DFT results

r2SCAN+rVV10 shifted to the HSE06 gap predicts that C13H19NO2 (P-1) has a 589 nm refractive index along an indicatrix axis inclined at 45° to a of 1.62, an index of refraction at 31° to the b-axis for a wavelength of 589 nm of 1.66 and a refractive index at 38° from [001] at a wavelength of 589 nm of 1.83. r²SCAN predicts that KBa2WO6 (P21/c) has a minimum tungsten–oxygen bond distance d_min of 1.91 angstrom, a minimum potassium–oxygen bond distance d_min of 2.60 angstrom and a minimum barium–oxygen bond distance d_min of 2.64 angstrom. r²SCAN gives Cs2TlYbF6 (Fm-3m) an E_form of -3.2 eV atom⁻¹. r²SCAN gives SrCa2YAu4 (R-3m) a calculated band gap of 0.0 eV. r2SCAN+U predicts that Mn3VO6 (Cmc21) has a minimum vanadium–oxygen bond distance d_min of 1.71 angstrom and a minimum manganese–oxygen bond distance d_min of 1.91 angstrom. r2SCAN shifted to the HSE06 gap predicts that PbZr(PO4)2 (C2/m) has a direct absorption onset at α = 1 μm⁻¹ of 5.89 eV, a calculated absorption threshold measured from the band-gap energy of 0.16 eV, a direct absorption onset at α = 10 μm⁻¹ of 6.17 eV, an α_dir(589 nm) of 0.00 per μm and an ideal solar conversion efficiency of a 0.5 micron thick PV cell without phonon-assisted absorption of 0.0 %. r2SCAN+rVV10 gives Ba3ZnGa (Cmcm) an atomic volume of 39 Å^3/atom. r²SCAN gives Zr2IrGe (P21/m) an E_form of -0.9 eV atom⁻¹.